{"compound": "In4Al2N3Sb3", "space_group": "P3m1", "system": "on the lattice of In4Al2N3As3", "method": "PBEsol", "DOS within ~0.4 eV of EF [states/eV per atom]": 0.274}
{"compound": "SnPbSi4CGe5", "space_group": "R3", "method": "LAK", "DOS within ~0.4 eV of EF [states/eV per atom]": 0.108}
{"compound": "selenospinel CuRh2Se4", "method": "r2SCAN", "DOS within ~0.4 eV of EF [states/eV per atom]": 0.448}
{"compound": "SnHg2STe2", "space_group": "C2/m", "method": "PBEsol", "DOS within ~0.4 eV of EF [states/eV per atom]": 0.316}
{"compound": "Hf3Co2Pt2Si5", "space_group": "Pmm2", "method": "BEEF-vdW", "DOS within ~0.4 eV of EF [states/eV per atom]": 0.481}
{"compound": "MoPdS4", "space_group": "P21/c", "system": "keeping the MoPdSe4 lattice", "method": "PBEsol", "DOS within ~0.4 eV of EF [states/eV per atom]": 0.613}
{"compound": "CaNi2Pd2In6", "space_group": "Amm2", "method": "HISS", "DOS within ~0.4 eV of EF [states/eV per atom]": 0.319}
{"compound": "CaRhIn", "space_group": "Pnma", "method": "r2SCAN", "DOS within ~0.4 eV of EF [states/eV per atom]": 0.488, "Hill shear modulus [GPa]": 25.10, "isotropic Young's modulus in the Voigt–Reuss–Hill (VRH) scheme [GPa]": 67.97, "ν (Hill average)": 0.354, "polycrystalline P-wave velocity [km/s]": 4.117, "polycrystalline transverse sound velocity [km/s]": 1.958}
{"compound": "HfSn3S4Te4", "space_group": "C2", "method": "LDA", "DOS within ~0.4 eV of EF [states/eV per atom]": 0.373}
{"compound": "Sn3Si3C8", "space_group": "R3m", "system": "at 1.5 GPa", "method": "r2SCAN", "DOS within ~0.4 eV of EF [states/eV per atom]": 0.036}
{"compound": "Ag2NiSnS4", "space_group": "I-4", "method": "mBEEF", "DOS within ~0.4 eV of EF [states/eV per atom]": 0.364, "largest single-site spin moment (m_max) [μB]": 1.133}
{"compound": "GeSi3C3Sn", "space_group": "P3m1", "system": "uniaxial ε_[0001] = -3%, ε⊥ = 0", "method": "rMS-RPBEl", "DOS within ~0.4 eV of EF [states/eV per atom]": 0.109, "uniaxial stress (tension positive) [GPa]": -11.04}
{"compound": "Sc4CuO7", "space_group": "C2/m", "method": "LDA", "DOS within ~0.4 eV of EF [states/eV per atom]": 0.068}
{"compound": "VCo6Ge6", "space_group": "P6/mmm", "method": "optB86b-vdW", "DOS within ~0.4 eV of EF [states/eV per atom]": 0.880, "degree of spin polarisation around EF [%]": 6.89, "largest single-site spin moment (m_max) [μB]": 1.385}
{"compound": "Li2ReO3", "space_group": "R-3c", "method": "N12", "remark": "not the ground state", "DOS within ~0.4 eV of EF [states/eV per atom]": 0.478, "degree of spin polarisation around EF [%]": 0.28, "largest single-site spin moment (m_max) [μB]": 0.536}
{"compound": "Nb5Si3", "space_group": "I4/mcm", "system": "at 12 GPa", "method": "vdW-DF2", "DOS within ~0.4 eV of EF [states/eV per atom]": 0.416}